DFT results

## beta-Ga₂O₃ (No. 12), titanium substitutional on gallium neighboring a gallium vacancy (Ti_Ga–V_Ga), charge +1, spin 1/2, on the Ga site with 4 O at a mean 1.84 Å and the Ga site with 4 O at a mean 1.84 Å, about C2 symmetry, nucleus: Ga with 6 O at 1.91 to 2.09 Å, 4.48 Å from the atom with the most spin, mean of 2 alike
PBEsol on HSE06 geometries results
remark: the ground state is unsure; may be spin-contaminated; the isotropic part lacks core polarization
A_iso(⁶⁹Ga): 31.4 MHz
dipolar hyperfine coupling T(⁶⁹Ga) (A∥ = A_iso + 2T): -0.17 MHz

## GaAl3P4 (P-43m), Sb on Al's site, an ordered alloy
DD-RSH-CAM results
nearest-neighbour Sb–P distance, charge state +2: 2.48 Å
Sb displacement from the ideal lattice site, charge state +2: 0.00 Å
nearest-neighbour Sb–P distance, charge state 0: 2.60 Å
Sb displacement from the ideal lattice site, charge state 0: 0.14 Å
nearest-neighbour Sb–P distance, charge state -1: 2.57 Å
Sb displacement from the ideal lattice site, charge state -1: 0.81 Å

## amorphous InGaZnO₄ surface at a coverage of 6.9 OH per nm², C atom (in C6H16HfN2; bonded to 3 H and N; one of 2 alike) of the adsorbed product of the step O-H* + O-Hf(NEtMe)3* → (O)2Hf(NEtMe)2* + HNEtMe (earlier: Hf(NEtMe)4 binds at O-H and loses NEtMe as HNEtMe), adsorption density 0.86 nm⁻²
r2SCAN+rVV10 results
remark: one small patch, and a learned potential made the glass; the surface is metastable, as it has a lower form; the product may have lower forms
shortest C–H bond length: 1.09 Å
length of the longest carbon–hydrogen bond: 1.10 Å
carbon–nitrogen bond length: 1.45 Å
height above the topmost non-hydrogen atom of the adsorbate-free surface: 3.1 Å

## clean GaN(101̄0) slab, F atom (bonded to W, and to Ga of the surface; F-W 2.07 Å, F-surface Ga 1.98 Å) of intact adsorbed WF6, adsorption density 1.01 nm⁻²
r2SCAN ΔSCF on r2SCAN+rVV10 geometries results
remark: its lab check passed, but had no case like this; partly dissociated, with a bond stretched by over 18%
binding energy E_b of the fluorine 1s level with respect to the vacuum level of the surface without adsorbates (calibrated to one measured line): 690.52 eV

## a-InGaZnO (In:Ga:Zn = 3:1:1), O atom (bonded to 3 In and 1 Ga; 2.59 Å from the defect) at an O vacancy with one H 2.8 Å away (charge -1; as H on metal; the missing O was bonded to 3 In and 1 Ga; the metals nearest to the vacant site are Ga at 1.4 Å, In at 2.0 Å, In at 2.5 Å, In at 3.6 Å and Ga at 3.9 Å)
HSE06 on r2SCAN geometries results
remark: such values missed their lab check; a learned potential made the glass; metals trap two of the electrons, and in HSE06 such forms are almost never as stable as charge +1
¹⁷O quadrupole coupling constant (C_Q): 2.93 MHz

## the first transition state in the aqueous oxidation of the Si-Si bond of Si(OH)3-Si(SiH3)(GeH3)2 (a cluster model of SiGe) by HO2⁻, 3 further explicit waters, etchant at 1 mol/L, multistep oxidation; at this point: Si-O forms and H transfer
ωB97M-V/SMD//B3LYP-D4 results
Wiberg index of the scissile Si–Si bond to the leaving group: 0.83
IAO charge on the central Si atom: 1.57 e
charge of the departing Si atom in the intrinsic atomic orbital basis: -0.18 e
Wiberg bond index of the forming Si–O bond: 0.24

## amorphous InGaO_x (In/Ga = 2/1), O atom (bonded to 2 In and 2 Ga at 1.89 to 2.49 Å), defect-free, melt-quenched sample 6
HSE06 on r2SCAN geometries results
remark: such values missed their lab check; a learned potential made the glass
¹⁷O quadrupole coupling constant (C_Q): 3.51 MHz

## clean diamond(100)-(2×1) surface with symmetric dimers, etch step CF4(g) → CF3 (on 1 C) + F (on 1 C) (CF4 breaking its C-F bond), lateral cell size: 1.01 nm²
r2SCAN+rVV10 results
remark: not checked against measurements; r2SCAN+rVV10's magnetism here may be an artefact
adsorption energy ΔE_ads of the unreacted species (more negative = more strongly bound): -0.25 eV
product energy minus the sum of the isolated reactant energies: -2.29 eV

## Si dangling bond (backed by two C and one N) with an added F near the nitrided SiO₂/4H-SiC(112̄0) interface, 0.7 Å on the 4H-SiC side of interface 1
r2SCAN meta-GGA results
remark: one site in one model; the site was built around H, so may be tight; a lower structure may be missing; not checked against measurements
passivation reaction energy referenced to F₂ molecules, with the Fermi level at midgap of 4H-SiC (negative = exothermic): -5.89 eV
passivation energy using HF, liberating 1/2 H₂, negative when exothermic, with E_F at gap centre of 4H-SiC: -3.07 eV

## hydrogen-doped GeO₂ in the rutile (P42/mnm) structure (H on 2.08% of O sites, 1.5×10²¹ H atoms per cm³), non-SOC calculation, ordered array of neutral impurities, host at its undoped r2SCAN lattice constants
TASK on r2SCAN geometries results
remark: not checked against measurements; the band is ill-defined, so it's taken as rigid; the Fermi level is uncertain; dopant states pin the Fermi level, so the carrier count is an estimate
Fermi level relative to the conduction band minimum: 0.693 eV

## aqueous [Hg(C5H7O2)(H2O)3]⁺, roughly seesaw, singlet, ligand bound by 1 C; ligand, in any protonation state: acetylacetonate
B3LYP-D4/C-PCM with no outer waters results
harmonic wavenumber of the highest-frequency mode: 3840 1/cm

## AlN(101̄0) with all Al on-top sites singly occupied by NH₂ and all N on-top sites by H, band of the scissor of NH2 bonded to Al (the higher in wavenumber of 2 such; 2 modes per cell) at the reacting site after the step N-H* + N-Hf(NH2)3* → (N)2Hf(NH2)2* + NH3 (earlier: HfCl4 binds at N-H and loses Cl as HCl, then NH3 replaces the grafted group's Cl with NH2, releasing HCl (three times)), slab model with a cell area of 0.9 nm²
r2SCAN+rVV10 results
remark: not checked against measurements; the product may have lower forms
infrared intensity per cell for polarization perpendicular to the surface: 19 km/mol